First-principles data

According to B3LYP-D4/C-PCM with no outer waters, [Al(C5H7O2)(OH)(H2O)3]⁺(aq) (octahedral, singlet, ligand bound by 2 carbonyl O; ligand, in any protonation state: acetylacetonate) has a shortest bond length from Al to the ligand's carbonyl O of 1.866 Å, a longest bond length from Al to the ligand's carbonyl O of 1.876 Å, an Al–O(hydroxide) bond distance of 1.777 Å, a shortest Al–O(water) distance of 1.976 Å and a greatest aluminum–oxygen bond length to an aqua ligand of 1.995 Å.